| Compound | Space group | System | observed | Method | Remark | Result |
|---|---|---|---|---|---|---|
| L12 Fe3Pt | Pm-3m | (111) surface plane, film thickness 8.5 Å | - | DFT-PBE | doubtful: it includes the strain energy of another functional's geometry | surface energy γ 1.85 J m⁻² |
| SnGeS4 | P2/m | two-dimensional crystal, 1L | - | DFT (LDA) | doubtful | me* 0.41 mₑ |
| Heusler MnNi2Sn | Fm-3m | (110) surface, 8.4 Å film | - | DFT-PBEsol | - | DOS within ~0.2 eV of EF 0.643 states/eV per atom; spin polarization near EF -28.50 %; largest on-site spin moment 3.697 μ_B |
| BiSbTe3 | R3m | two-dimensional crystal, 2L | - | PBE0@PBE | doubtful | conduction band minimum below the vacuum level 3.95 eV |
| Ti2SiGe | Pmmm | - | - | DFT (LDA) | - | DOS within ~0.4 eV of EF 0.625 states/eV per atom |
| CuCrS2 | R3m | (11-20) surface plane, film thickness 5.2 Å | - | DFT-r2SCAN | doubtful: it includes the strain energy of another functional's geometry | surface energy γ 0.81 J m⁻² |
| chalcopyrite AgAlS2 | I-42d | Cu_Ag, 1 out of 8 | undoped AgAlS2 (chalcopyrite, I-42d): band gap 3.13 eV | PBE0 | - | calculated widest band gap in the vicinity of the Fermi level 3.760 eV; calculated energy gap between occupied and unoccupied states 3.760 eV |
| GaAlNP | P3m1 | (11-20) surface plane, film thickness 5.2 Å | - | HSE03 | - | calculated smallest valence-to-conduction band gap at the same k-point 2.051 eV |
| InTe | I4/mcm | (101) surface plane, film thickness 5.4 Å | - | HSEsol | - | conduction band minimum below the vacuum level 4.01 eV |
| WMoTe4 | - | Sb_Mo in a sheet, 1 out of 6 | - | r2SCAN+rVV10 | doubtful | E_vac − EF 4.79 eV |
| IrO2 | P4_2/mnm | - | - | DFT-PBEsol | - | DOS within ~0.4 eV of EF 0.464 states/eV per atom |
| Ga4TeSe2S | P3m1 | Pb_Ga (site 2 of 4), 1 out of 16 | - | DFT (LDA) | doubtful: it includes the strain energy of another functional's geometry | ΔE_sub 1.55 eV |